Computed values

Sc$_{11}$Ga$_{10}$ (I4/mmm, #139) was studied in r2SCAN, from the optical spectrum, where its plasma frequency of the Drude term equals 1.66 eV.
Ti$_4$SiN$_2$ (Cmcm, #63) was studied in r2SCAN, from the optical spectrum, where its plasma frequency of the Drude term equals 3.05 eV.
PdTe$_5$ (P$\bar{3}$m1, #164) was studied in r2SCAN, from the optical spectrum, where its plasma frequency of the Drude term equals 4.06 eV.
Within PBEsol, from the optical spectrum, Ca$_2$MgPd$_2$ (Immm, #71) (wavelength: 633, thickness: 10) is found to have a plasma frequency of the Drude term of 4.98 eV.